r2SCAN shifted to the HSE06 gap run on IrAgS2 (P21/m) finished: refractive index at 589 nm (along b) = 3.66, refractive index at 589 nm (along a) = 3.71, refractive index at 589 nm (perpendicular to the ab plane) = 4.23
r2SCAN shifted to the HSE06 gap run on Li2LaInO4 (I-42m) finished: refractive index at 589 nm (across c) = 1.96, refractive index at 589 nm (along c) = 1.99
r2SCAN+rVV10 shifted to the HSE06 gap run on BiTm2Tl3Se6 (C2/m) finished: refractive index at 589 nm (along b) = 3.58, refractive index at 589 nm (nearly perpendicular to the bc plane) = 3.63, refractive index at 589 nm (at 10° from c) = 3.78
r2SCAN shifted to the HSE06 gap+SOC run on AgCs5PoO2 (P4/mmm) finished: refractive index at 589 nm (across c) = 2.08, refractive index at 589 nm (along c) = 2.22
r2SCAN+U shifted to the HSE06 gap run on NiMg30CuO32 (P4/mmm) finished: refractive index at 589 nm (across c) = 1.68, refractive index at 589 nm (along c) = 1.67
r2SCAN+U+rVV10 shifted to the HSE06 gap run on TiPuBr6 (C2/m) finished: refractive index at 589 nm (along b) = 1.96, refractive index at 589 nm (at 44° from c) = 2.09, refractive index at 589 nm (at 27° from a) = 2.17
r2SCAN shifted to the HSE06 gap run on ZnO (Pbca) finished: refractive index at 589 nm (along a) = 1.98, refractive index at 589 nm (along b) = 2.01, refractive index at 589 nm (along c) = 2.03; vs experimental value: ZnO (wurtzite, P63mc): refractive index 1.96 (single crystal, at 800 nm, in the basal plane); ZnO (α): refractive index 2.0147 (single crystal, at 600 nm, along c, 298 K)
r2SCAN+rVV10 shifted to the HSE06 gap run on CCl3F (Pbca) finished: refractive index at 589 nm (along a) = 1.70, refractive index at 589 nm (along b) = 1.66, refractive index at 589 nm (along c) = 1.61
r2SCAN+rVV10 shifted to the HSE06 gap run on CuHoBaTe3 (Cmcm) finished: refractive index at 589 nm (along a) = 3.28, refractive index at 589 nm (along b) = 3.19, refractive index at 589 nm (along c) = 3.28
r2SCAN+rVV10 shifted to the HSE06 gap run on C10H22O2Sn (P-1) finished: refractive index at 589 nm (nearly perpendicular to the ab plane) = 1.67, refractive index at 589 nm (at 9° from b) = 1.67, refractive index at 589 nm (nearly perpendicular to the bc plane) = 1.71
r2SCAN+U shifted to the HSE06 gap run on NiMoO(PO4)2 (Pnma) finished: refractive index at 589 nm (along a) = 2.38, refractive index at 589 nm (along b) = 2.00, refractive index at 589 nm (along c) = 2.03
r2SCAN shifted to the HSE06 gap run on V2PtBaO8 (C2/m) finished: refractive index at 589 nm (at 40° from c) = 2.17, refractive index at 589 nm (along b) = 2.20, refractive index at 589 nm (at 44° from a) = 2.23
r2SCAN+rVV10 shifted to the HSE06 gap run on C8H18N2NiS2 (Pc) finished: refractive index at 589 nm (along b) = 1.69, refractive index at 589 nm (at 7° from c) = 1.78, refractive index at 589 nm (nearly perpendicular to the bc plane) = 1.85
r2SCAN+rVV10 shifted to the HSE06 gap run on CdBi2S4 (C2/m) finished: refractive index at 589 nm (nearly perpendicular to the ab plane) = 3.63, refractive index at 589 nm (at 5° from a) = 3.71, refractive index at 589 nm (along b) = 3.88
r2SCAN shifted to the HSE06 gap run on K2BaCd2H8 (R-3m) finished: refractive index at 589 nm (across c) = 1.95, refractive index at 589 nm (along c) = 1.91
r2SCAN shifted to the HSE06 gap run on IrAg2BaF8 (P2/m) finished: refractive index at 589 nm (along b) = 1.61, refractive index at 589 nm (at 40° from c) = 1.82, refractive index at 589 nm (at 47° from a) = 1.96
r2SCAN+U shifted to the HSE06 gap run on CrTl3F6 (P21/c) finished: refractive index at 589 nm (along b) = 1.82, refractive index at 589 nm (at 49° from c) = 1.85, refractive index at 589 nm (at 17° from a) = 1.87
r2SCAN shifted to the HSE06 gap run on AgLuSrS3 (C2/m) finished: refractive index at 589 nm (nearly perpendicular to the bc plane) = 2.53, refractive index at 589 nm (at 6° from c) = 2.58, refractive index at 589 nm (along b) = 2.60
r2SCAN+U shifted to the HSE06 gap run on RbCeBe2Cl8 (R-3) finished: refractive index at 589 nm (across c) = 1.64, refractive index at 589 nm (along c) = 1.65
r2SCAN+rVV10 shifted to the HSE06 gap run on Rb2K5O2Br3 (I4/mmm) finished: refractive index at 589 nm (across c) = 1.69, refractive index at 589 nm (along c) = 1.73
r2SCAN shifted to the HSE06 gap run on Rb3WO3F3 (R3) finished: refractive index at 589 nm (across c) = 1.68, refractive index at 589 nm (along c) = 1.57
r2SCAN+rVV10 shifted to the HSE06 gap run on ZrAgBr6 (C2/m) finished: refractive index at 589 nm (nearly perpendicular to the ab plane) = 2.20, refractive index at 589 nm (at 13° from a) = 2.25, refractive index at 589 nm (at 15° from b) = 2.27
r2SCAN+rVV10 shifted to the HSE06 gap run on Nb3SBr6Cl (P3m1) finished: refractive index at 589 nm (across c) = 2.49, refractive index at 589 nm (along c) = 3.16
r2SCAN shifted to the HSE06 gap+SOC run on BiCaKCl6 (P-31c) finished: refractive index at 589 nm (across c) = 1.89, refractive index at 589 nm (along c) = 1.85
r2SCAN+rVV10 shifted to the HSE06 gap run on Sr2ZnSe3 (Pnma) finished: refractive index at 589 nm (along a) = 2.49, refractive index at 589 nm (along b) = 2.50, refractive index at 589 nm (along c) = 2.49
r2SCAN+rVV10 shifted to the HSE06 gap run on LiLaCl4 (I41/a) finished: refractive index at 589 nm (across c) = 1.79, refractive index at 589 nm (along c) = 1.81
r2SCAN shifted to the HSE06 gap run on CuCeSbH (P3m1) finished: refractive index at 589 nm (across c) = 4.95, refractive index at 589 nm (along c) = 4.61
r2SCAN shifted to the HSE06 gap run on SmScGe2O7 (C2) finished: refractive index at 589 nm (at 11° from c) = 1.81, refractive index at 589 nm (along b) = 1.85, refractive index at 589 nm (at 21° from a) = 1.87
r2SCAN shifted to the HSE06 gap run on RuMgLaSrO6 (Pc) finished: refractive index at 589 nm (at 54° from c) = 2.40, refractive index at 589 nm (at 19° from a) = 2.42, refractive index at 589 nm (along b) = 2.43
r2SCAN shifted to the HSE06 gap run on UTl2O4 (I4/mmm) finished: refractive index at 589 nm (across c) = 2.24, refractive index at 589 nm (along c) = 2.32
r2SCAN+U shifted to the HSE06 gap run on CoTi2O10P2 (P21/c) finished: refractive index at 589 nm (at 43° from a) = 1.89, refractive index at 589 nm (along b) = 1.92, refractive index at 589 nm (at 13° from c) = 2.12
r2SCAN+U shifted to the HSE06 gap run on NiMgSi2O6 (C2/c) finished: refractive index at 589 nm (at 36° from a) = 1.71, refractive index at 589 nm (at 48° from c) = 1.72, refractive index at 589 nm (along b) = 1.73